According to r²SCANh, B2 thallium(I) chloride has a formation energy of -1.2 eV atom⁻¹. Measurements on it find a formation enthalpy of -204.9 kJ/mol, or -1.062 eV/atom (298 K).

At the r2SCAN meta-GGA level, cubic manganese(II) orthosilicate (Mn$_{2}$SiO$_{4}$) (Fd-3m, No. 227) shows a formation energy of -2.4 eV atom⁻¹. As measured, Mn2SiO4 (Pnma) has a formation enthalpy of -1730.5 kJ/mol, or -2.5622 eV/atom (298 K).

According to HSE06 hybrid DFT, trigonal Li$_{9}$SbAs$_{2}$ (P-3m1, No. 164) has a formation energy of -0.8 eV atom⁻¹.

At the r2SCAN meta-GGA level, tetragonal Sr$_{4}$CuZnW$_{2}$O$_{12}$ (P4/m, No. 83) shows a formation energy of -2.6 eV atom⁻¹.

According to r²SCAN+rVV10, triclinic CuSe$_{2}$Cl$_{6}$ (P-1, No. 2) has a formation energy of -0.5 eV atom⁻¹.

According to r2SCAN meta-GGA, tetragonal ScZr$_{4}$NbAl$_{2}$ (I4/mmm, No. 139) has a formation energy of -0.3 eV atom⁻¹.

According to r²SCAN+U+rVV10, Cs3MnCl5 (I4/mcm) has a formation energy of -2.1 eV atom⁻¹.

According to r2SCAN meta-GGA, orthorhombic Lu$_{3}$BiO$_{3}$ (Imm2, No. 44) has a formation energy of -2.9 eV atom⁻¹.

At the r2SCAN meta-GGA level, tetragonal SrCe$_{4}$O$_{9}$ (I-4, No. 82) shows a formation energy of -3.6 eV atom⁻¹.

At the r²SCAN+rVV10 level, trigonal Ag$_{2}$TiBr$_{6}$ (P-31m, No. 162) shows a formation energy of -0.9 eV atom⁻¹.

According to r²SCAN+U, monoclinic NaCrZrF$_{7}$ (C2/m, No. 12) has a formation energy of -3.4 eV atom⁻¹.

According to r2SCAN meta-GGA, orthorhombic magnesium bromate (Mg(BrO$_{3}$)$_{2}$) (Fdd2, No. 43) has a formation energy of -0.4 eV atom⁻¹.

At the r²SCAN+U level, monoclinic Ba$_{4}$Mn$_{2}$Nb$_{2}$O$_{11}$ (Pm, No. 6) shows a formation energy of -2.9 eV atom⁻¹.

According to r2SCAN meta-GGA, K2CuPdCl5 (P4/mmm) has a formation energy of -1.4 eV atom⁻¹.

According to DFT (PBE), double perovskite strontium aluminum tantalate (Fm-3m, No. 225) (without spin polarization) has a formation energy of -3.1 eV atom⁻¹.

According to r2SCAN meta-GGA, orthorhombic LiV$_{3}$N$_{4}$ (Pnnm, No. 58) has a formation energy of -1.2 eV atom⁻¹.

According to r2SCAN meta-GGA, hexagonal KPtSb (P6$_{3}$/mmc, No. 194) has a formation energy of -0.5 eV atom⁻¹.

At the r2SCAN meta-GGA level, tetragonal EuTcO$_{3}$ (I4/mcm, No. 140) shows a formation energy of -2.4 eV atom⁻¹.

According to r2SCAN meta-GGA, orthorhombic Sc$_{2}$NbVC$_{4}$ (Pmmn, No. 59) has a formation energy of -0.6 eV atom⁻¹.

At the r2SCAN meta-GGA level, orthorhombic BaSrCaZn$_{3}$ (Amm2, No. 38) shows a formation energy of -0.2 eV atom⁻¹.

At the r2SCAN meta-GGA level, tetragonal SmTlPb$_{2}$ (P4/mmm, No. 123) shows a formation energy of -0.4 eV atom⁻¹.

According to r2SCAN meta-GGA, orthorhombic CsLi$_{2}$F$_{3}$ (Cmc2$_{1}$, No. 36) has a formation energy of -3.0 eV atom⁻¹.

At the r2SCAN meta-GGA level, L10 CoPd shows a formation energy of 0.1 eV atom⁻¹.

According to r2SCAN meta-GGA, monoclinic Pb$_{2}$Mn$_{3}$(HPO$_{4}$)$_{2}$(PO$_{4}$)$_{2}$ (P2$_{1}$/c, No. 14) has a formation energy of -2.1 eV atom⁻¹.